Computed values

formula, symmetry, case, method, result
magnesium zinc oxide (MgZnO2), #31, "(100) surface, 8.3-Å-thick slab", GGA-PBE, surface energy σ 1.10 J/m²
alpha-Ta (110), -, 9.3-Å-thick slab, GGA-PBE, average DOS within approximately ±0.2 eV of the Fermi level 1.313 states/eV per atom